First-principles data

r2SCAN+rVV10 run on Re3Mo2O2N8H5 (No. 8) finished: calculated E_gap = 0.36 eV